Simulation summary

r²SCAN predicts that tetragonal GaAlAg2S4 (I-42m) has a Debye temperature from elastic constants of 273.3 K.
HSE06 gives cubic Zn7Ta (Fm-3m) (under uniaxial strain of +3% in the [111] direction, other dimensions fixed) a D(E) averaged from about 0.2 eV below to about 0.2 eV above EF of 0.183 states/eV per atom.
r²SCAN gives hexagonal PdHfSb (P-62m) a mean atomic volume of 19.4 Å³ per atom.
r²SCAN gives tetragonal Ni2CoRu5 (I4/mmm) (at p = 8 GPa) a mean atomic volume of 12.2 Å³ per atom.
PBEsol+DMFT gives trigonal Zn4CoMgO6 (P3) a maximum long-time d-shell magnetic moment in the paramagnetic phase of 2.858 μ_B and a maximum equal-time d-shell moment of 2.882 μ_B.
r²SCAN predicts that CaK2I4 (C2/m) has a theoretical minimum direct band gap of 4.089 eV.
SevenNet-l3i5 (machine-learned potential) gives Ni2Lu Laves phase (Fd-3m) (remark: without LO-TO splitting) a highest optical phonon frequency at Γ of 292 cm⁻¹.
r²SCAN predicts that MgIn2SeSTe2 (Cm) has an energy per atom referenced to the P1-ordered phase with 67% unlike pairs of 11.86 meV atom⁻¹.